Simulation summary

Q: What does HSE06 ΔSCF on r2SCAN geometries give for an O atom (neighbours Ga at 1.84 Å (which has 4 O), Ga at 1.92 Å (4 O), In at 2.25 Å (6 O); 2.44 Å from the defect) at interstitial H (charge -1; as H on metal; nearest metals Ga at 1.6 Å, Ga at 2.5 Å, Ga at 2.5 Å, In at 2.9 Å and Ga at 3.2 Å) in amorphous indium-gallium oxide (1:1 In:Ga) (remark: not checked against measurements; a learned potential made the glass; usually not the lowest form at this charge; without the cell's charged background, about 0.2 eV higher per unit of positive charge)?
A: The O 1s core-level binding energy shift relative to the O average in the defect-free film is 0.34 eV.

Task: estimate the RPBE ΔSCF on r2SCAN+rVV10 geometries result for an O atom (bonded to O, and to Ti of the surface; accepting an H bond from O; one of 2 alike) of intact adsorbed O3 on (111) surface of TiN with a full oxygen overlayer where the next nitrogen layer would lie and hydrogen on every third oxygen atom (coverage 1.08 × 10¹⁴ cm⁻²) (remark: not checked against measurements; an idealized termination; at best metastable, as a reacted form is lower; a bond of the surface opens).
Answer: O 1s binding energy shift relative to O bonded to O in gas-phase O3, after adding the work function of the adsorbate-free surface -7.00 eV

Q: What does PBEsol ΔSCF on r2SCAN+rVV10 geometries give for an O atom (in C4H10AlO; bonded to C and Al; accepting an H bond from O) of reacted AlMe2(OiPr) (split into C4H10AlO (on O) and CH3 (on Si)) on amorphous SiO2 surface with OH at an areal density of 4.1 nm⁻² (coverage 0.69 × 10¹⁴ cm⁻²) (remark: not checked against measurements; one small patch, and a learned potential made the glass; the surface is metastable, as it has a lower form; other products may be lower)?
A: The BE(O 1s) − BE(O 1s of O bonded to C and Al in AlMe2(OiPr) gas) is 0.61 eV.

Q: What does HSE06 ΔSCF on r2SCAN geometries give for the aluminum–hydrogen complex (Al_Ga–H_i) in ZnGaInO4 (space group P2/m, monoclinic) (Ga and Zn ordered in rows, charge +1, atom: O with 1 H at 0.97 Å, 1 Al at 1.86 Å and 2 Zn at 2.11 to 2.12 Å, 1.0 Å from the defect) (remark: such values missed their lab check)?
A: The O 1s core-level shift relative to the same site in the perfect crystal is 2.41 eV and the O 1s binding energy minus its site-averaged value in the defect-free lattice is 2.47 eV.